DFT-r2SCAN predicts that ZnPdCa2 [P4/mmm] has an Im ε_inter at ħω = 3 eV of 5.9 and an Im ε_inter at ħω = 5 eV of 4.6.
r²SCAN+rVV10 predicts that GaY4SbTe2 [P2/m] has an Y–Ga nearest-neighbor distance of 2.90 Å, an Y–Sb nearest-neighbor distance of 3.02 Å and an Y–Te nearest-neighbor distance of 3.10 Å.
DFT-r2SCAN predicts that GaZn2Ir4Ti [P4/mmm] has a calculated energy band gap of 0.00 eV.
DFT-r2SCAN predicts that Mg2MnRhAs2 [Ibam] has an occupation n_3d per Mn atom of 5.7, a centroid of the occupied Mn 3d PDOS (E_F = 0) of -3.23 eV, an occupation n_4d per Rh atom of 8.6, a centroid of the occupied Rh 4d PDOS (E_F = 0) of -2.65 eV, an occupation n_4s per As atom of 1.7 and a centroid of the occupied As 4s PDOS (E_F = 0) of -11.98 eV.
r²SCAN+U gives FrMoS2O8 [P-3] an effective mass of electrons in the (001) plane of 5.3 m0.
DFT-r2SCAN predicts that Au2AgBa3 [Cmmm] has an average interband ε₂ between 800 and 2500 nm of 5.0.
r²SCAN+rVV10 predicts that TaTlPS5 [C2/m] has a formation energy per atom of -0.70 eV/atom.
DFT-r2SCAN gives Ga4Ni5Ca2 [Fmmm] a ρλ along the worst axis of 34.0 ×10⁻¹⁶ Ω m².
DFT-r2SCAN predicts that Cu2CsGeF8 [C2/m] has a net magnetization of 0.08 μB per atom.
DFT-r2SCAN predicts that GaCu5Pt2 [Pbam] has an unscreened Drude plasma energy of 5.43 eV, a smallest eigenvalue of the unscreened plasma frequency tensor of 5.16 eV, a quasi-static Q_LSPR (−ε_1/ε_2) at 633 nm of 0.69, a solar absorptance α_s (opaque) of 31 %, a T_lum (film thickness 10 nm) of 28 % and a hyperbolic bandwidth of 0.00 eV.
DFT-r2SCAN predicts that Rh2CaSrN2 [P-4m2] has a mean atomic volume of 17.3 Å3/atom.
DFT-r2SCAN predicts that Bi24O41As2 [P222] has a ⟨q_Bader⟩(Bi) of 1.89 e, a ⟨q_Bader⟩(As) of 2.75 e and a ⟨q_Bader⟩(O) of -1.24 e.